r2SCAN+rVV10 run on AgBiSn2Te4 (P2/m, #10) finished: Bader partial charge averaged over Ag sites = 0.24 e, Bader partial charge averaged over Bi sites = 0.70 e, Bader partial charge averaged over Sn sites = 0.69 e, Bader partial charge averaged over Te sites = -0.58 e
DFT-HSE06 run on TiP2S6 (Fdd2, #43) finished: calculated minimum direct band gap = 2.36 eV, calculated E_g (with SOC) = 2.32 eV
r2SCAN with spin–orbit coupling run on RbAcS2 (R-3m, #166) finished: valence-band spin splitting Δ_v = 0.00 meV, spin-splitting parameter α of the valence band = 0.00 eV Å, spin splitting Δ_CB = 0.00 meV, conduction-band spin-splitting coefficient α = 0.00 eV Å
DFT-r2SCAN run on LaUCd2Sb2O2 (P4mm, #99) finished: number of electrons in occupied 5f states per U atom = 3.1, U 5f-band center vs. E_F (occupied states) = -0.72 eV, number of electrons in occupied 4d states per Cd atom = 10, Cd 4d-band center vs. E_F (occupied states) = -10.38 eV, number of electrons in occupied 5s states per Sb atom = 1.7, Sb 5s-band center vs. E_F (occupied states) = -10.27 eV